First-principles data

formula & functional & lowest optical phonon frequency at Γ (imaginary shown as negative) [cm^-1] \\
\hline
WZ gallium(III) arsenide & bond-order (force field) & 93.55 \\